Compound	System	Functional	Remark	Result
a-InGaZnO (In:Ga:Zn = 1:3:6)	O atom (neighbours Zn at 1.83 Å (which has 3 O), Zn at 1.90 Å (4 O), Zn at 1.96 Å (4 O)), defect-free, melt-quenched sample 1, broadened by 1 eV, energy scale aligned to the experimental peak of ZnO	r2SCAN with a full core hole	not checked against measurements; a learned potential made the glass	cross section at the 1st of 3 maxima in the O K-edge NEXAFS spectrum 1.00 Mb; maximum cross-section σ_max of O K-edge absorption peak 2 of 3 0.78 Mb; oxygen K-edge X-ray absorption cross section at peak 3 of 3 0.50 Mb
amorphous In-Ga-Zn oxide (In:Ga:Zn = 10:1:1)	O atom (neighbours In at 2.13 Å (which has 5 O), In at 2.14 Å (5 O), In at 2.16 Å (5 O), In at 2.22 Å (6 O)), defect-free, quenched sample 3, rearranged to a lower form, 1 eV broadening, energy scale calibrated to ZnO's measured peak	LAK with a full core hole on r2SCAN geometries	not checked against measurements; a learned potential made the glass	cross section at the 1st of 4 maxima in the O K-edge NEXAFS spectrum 0.92 Mb; maximum cross-section σ_max of O K-edge absorption peak 2 of 4 0.66 Mb; oxygen K-edge X-ray absorption cross section at peak 3 of 4 0.60 Mb; O K-edge absorption cross section at the 4th of 4 peaks 0.43 Mb
amorphous In-Ga oxide (In:Ga = 3:1)	O atom (neighbours In at 2.07 Å (which has 6 O), In at 2.15 Å (6 O), In at 2.26 Å (6 O)), defect-free, quenched sample 2, 1 eV broadening, energy scale calibrated to ZnO's measured peak	r2SCAN with half a core hole	not checked against measurements; a learned potential made the glass	cross section at the 1st of 3 maxima in the O K-edge NEXAFS spectrum 1.02 Mb; maximum cross-section σ_max of O K-edge absorption peak 2 of 3 1.05 Mb; oxygen K-edge X-ray absorption cross section at peak 3 of 3 0.48 Mb
amorphous form of In₂O₃	O atom (neighbours In at 2.10 Å (which has 6 O), In at 2.12 Å (6 O), In at 2.17 Å (6 O), In at 2.21 Å (5 O)), defect-free, melt-quenched sample 1, broadened by 1 eV, energy scale aligned to the experimental peak of ZnO	r2SCAN with half a core hole	not checked against measurements; a learned potential made the glass	cross section at the 1st of 2 maxima in the O K-edge NEXAFS spectrum 1.16 Mb; maximum cross-section σ_max of O K-edge absorption peak 2 of 2 0.92 Mb